Calculated properties

Q: What does AM05 give for V2CoNi3Sn2 in Pn-3m, cubic (remark: doubtful: it includes the strain energy of another functional's geometry)?
A: The energy of mixing from VCo2Sn and VNi2Sn in the Fm-3m structure is 14.18 meV/atom.